{"compound": "α-cristobalite SiO2(101) with 4.9 single silanols per nm²", "system": "reaction Zn-O-H* + LaCp3 → Zn-O-La(C5H5)2* + CpH (next cycle's ligand exchange; following O-H* + ZnMe2 → O-ZnMe* + CH4 and then O-ZnMe* + H2O → O-Zn(OH)* + CH4; the grafted Zn is bonded to one O and one OH of the surface), 1.63 nm² cell", "method": "rev-vdW-DF2//r2SCAN+rVV10", "remark": "r2SCAN+rVV10 missed its lab check on barriers; other bonds change too", "E(TS) − E(adsorbed reactants) [eV]": 0.35, "energy of the transition state with respect to the infinitely separated reactants [eV]": -1.05, "reverse energy barrier from the product state before desorption [eV]": 0.53, "overall E_a (max. rise from any state to a later state, incl. desorption) [eV]": 0.70}